Simulation summary

* Cs<sub>2</sub>CuAlCl<sub>6</sub> (P4/mmm, no. 123), constrained to the Cs<sub>2</sub>CuAlBr<sub>6</sub> lattice: DFT-PBE average DOS within approximately ±0.2 eV of the Fermi level 0.066 states/eV per atom
* Mn<sub>2</sub>GaAlGe<sub>2</sub> (P4mm, no. 99), (110) biaxial strain, ε = -0.8%: DFT-PBEsol ε<sub>⊥</sub> (normal to the (110) plane) 0.548 %
* TiO2 (P3121), +1% uniaxial strain along [11-20], other dimensions held: DFT-r2SCAN (remark: doubtful) m<sub>h</sub>* (harmonic average over directions) 1.707 m0; vs experiment: unstrained TiO2 (anatase, I41/amd): hole mass 0.8 m_e
* ZrWO5 (Amm2): DFT-r2SCAN ΔE<sub>f</sub> -2.78 eV/atom